compound	space group	functional	volume [Å³ per atom]
HfTi<sub>2</sub>N<sub>3</sub>	C2/c, #15	DFT-PBEsol	10.1